First-principles data

| Crystal | System | Functional | Remark | Fermi level position above the In0.5Ga0.5As VBM where the stable charge state changes between +2 and +1 [eV] | Fermi level position above the In0.5Ga0.5As VBM where the stable charge state changes between +1 and 0 [eV] | Fermi level position above the In0.5Ga0.5As VBM where the stable charge state changes between -1 and -2 [eV] |
|---|---|---|---|---|---|---|
| Al2O3/In0.5Ga0.5As(110) with Ga_As near the interface | 5.1 Å from interface 1 toward the In0.5Ga0.5As bulk, top (110) In0.5Ga0.5As/Al2O3 boundary, bonds to 2 Ga + 2 In | r²SCAN | one site in one model; one charge is only metastable; the same calculation in HSE06 missed its lab check | -0.43 | -0.17 | 0.40 |